Simulation summary

hexafluoroacetylacetone (enol) adsorbed on bare monoclinic HfO2(-111), coverage 0.76 per nm², intact by rev-vdW-DF2//r2SCAN+rVV10 (remark: not checked against measurements; at best metastable, as a reacted form is lower in r2SCAN+rVV10) -> adsorption energy (negative if bound) -1.95 eV
CO adsorbed on bare β-Si3N4(0001), coverage 0.67 per nm², intact by RPBE-D3//r2SCAN+rVV10 (remark: not checked against measurements; the surface is metastable, as it has a lower form) -> adsorption energy (negative if bound) -1.56 eV
tricarbonyl(1,3-cyclohexadiene)ruthenium adsorbed on Co(0001), with a full layer of H in fcc hollows, associative (non-dissociative) adsorption at 1.19 nm⁻² by rev-vdW-DF2 (remark: not checked against measurements) -> adsorption energy (negative if bound) -0.54 eV
N2H4 on a suspended single layer of WSe2, associative (non-dissociative) adsorption at 0.66 nm⁻² by HSE06-D3//r2SCAN+rVV10 (remark: not checked against measurements) -> adsorption energy (negative if bound) -0.33 eV
ZrCl4 adsorption on Ge(100)-2×1 with a single Cl on each atom of every dimer, associative (non-dissociative) adsorption at 0.78 nm⁻² by RPBE-D3//r2SCAN+rVV10 (remark: not checked against measurements) -> adsorption energy (negative if bound) -0.07 eV
HI adsorbed on Si-terminated t-MoSi2(112) by r2SCAN+rVV10//rev-vdW-DF2 (remark: the same calculation in rev-vdW-DF2 missed its lab check; some starts fell apart, so it may be short-lived) -> adsorption energy (negative if bound) -0.34 eV
CH3 on Mo(110) with 12.5 preadsorbed C atoms per nm², cell cross-section 1.12 nm^2 by r2SCAN+rVV10//rev-vdW-DF2 (remark: the same calculation in rev-vdW-DF2 missed its lab check on clean surfaces; the surface itself rearranges; the layer rearranges into a lower form than its reference; an adsorbed state may be short-lived; may include a further rebuilding of the surface) -> adsorption energy (negative if bound) -2.75 eV, change in adsorption energy from the clean surface (positive if weaker) -0.10 eV
HBr adsorption on fluorinated bixbyite Y2O3(111), bridging F coverage 3.1 nm⁻², associative (non-dissociative) adsorption at 0.52 nm⁻² by r2SCAN+rVV10 (remark: not checked against measurements; at best metastable, as a reacted form is lower in r2SCAN+rVV10) -> adsorption energy (negative if bound) -0.46 eV
Cu(iPr-amd) adsorbed on Cu(111), iPr-amd: N,N'-diisopropylacetamidinate by optB88-vdW//rev-vdW-DF2 (remark: the same calculation in rev-vdW-DF2 missed its lab check) -> adsorption energy (negative if bound) -3.12 eV, formation energy (against Cu(s), CH4(g), NH3(g) and H2(g)) 6.34 eV
CF4 adsorption on Si(100)-2×1 with a single Cl on each atom of every dimer, associative (non-dissociative) adsorption at 0.85 nm⁻² by rev-vdW-DF2//r2SCAN+rVV10 (remark: not checked against measurements) -> adsorption energy (negative if bound) -0.11 eV
atomic Cl adsorbed on GaN(0001), with H on three in four of the top Ga atoms, θ = 0.95 nm⁻² by r2SCAN+rVV10 (remark: not checked against measurements; a self-trapped state could be lower; the gap nearly closes, so it's sensitive to the cell and method; the slab has an unscreened polarization field; at best metastable, as a reacted form is lower in r2SCAN+rVV10) -> adsorption energy (negative if bound) -1.93 eV, adsorption energy (against half a free Cl2 molecule) -0.62 eV
ZnMe2 adsorbed on bare cubic TaN(100), distorted, associative (non-dissociative) adsorption at 0.65 nm⁻² by rev-vdW-DF2 (remark: the same calculation in r2SCAN+rVV10 missed its lab check; the thin slab distorts; the surface is metastable, as it has a lower form) -> adsorption energy (negative if bound) -0.93 eV